crystal  space group  method  cell volume per atom [Å³/atom]
L12 CuPt$_3$  Pm-3m  EAM (force field)  14